With r2SCAN meta-GGA, we obtain for BaSrMgGa [F-43m] a Ba 5p electron count per atom (filled states) of 6.0, an E_F-referenced center of mass of the occupied Ba 5p partial DOS of -13.80 eV, a Ga 4s electron count per atom (filled states) of 1.7, an E_F-referenced center of mass of the occupied Ga 4s partial DOS of -5.46 eV, a Ga 4p electron count per atom (filled states) of 3.3 and an E_F-referenced center of mass of the occupied Ga 4p partial DOS of -0.83 eV.

With r2SCAN meta-GGA, we obtain for Cu3AuZn3 [P-1] a Cu 3d contribution to N(E_F) in states per eV per Cu atom of 0.089, an Au 5d contribution to N(E_F) in states per eV per Au atom of 0.068 and a Zn 3d contribution to N(E_F) in states per eV per Zn atom of 0.007.

Calculations on YPaN2Se [I4mm] with r2SCAN meta-GGA yield a size of the N NMR quadrupolar coupling C_Q of 0.610 MHz, a highest NQR transition frequency for N of 0.551 MHz, an EFG tensor eigenvalue V_zz for Se of -3.28 ×10²¹ V/m² and an electric field gradient asymmetry η at the selenium nucleus of 0.00.

Calculations on Pd5GeBi [P4/mmm] with r2SCAN meta-GGA yield a real part of the dielectric constant at a wavelength of 633 nm of -7.2 and an imaginary part of the relative permittivity at 633 nm of 22.

With r2SCAN+rVV10, we obtain for Cs2GdTmS4 [P-3m1] (remark: 4f levels left out) an energy above the convex hull of 3 meV atom⁻¹, a crystal density of 5.26 g/cc and a total magnetization excluding the 4f moments of thulium of 0.00 μB per formula unit.

Calculations on K3Ge(OH)S3·H2O [P-1] with r2SCAN meta-GGA yield a shortest O–H bond length of 0.98 angstrom, a shortest Ge–O bond length of 1.84 angstrom, a shortest Ge–S bond length of 2.19 angstrom and a shortest K–O bond length of 2.78 angstrom.

Calculations on Ac2CuGaO6 [P4/mmm] with r2SCAN meta-GGA yield an absolute value of the spin moment μ_S at the Cu site (SOC included) of 0.75 μ_B.

Calculations on Ca4HfN4 [P-1] with r2SCAN shifted to the HSE06 gap yield a RI (long-wavelength limit) of 2.30, an ε_∞ of 5.30, a n(589 nm) of 2.46, a long-wavelength refractive-index anisotropy of 0.033, a birefringence at 589 nm of 0.063 and a direct-transition absorption onset at α = 1 × 10⁴ cm⁻¹ of 2.81 eV.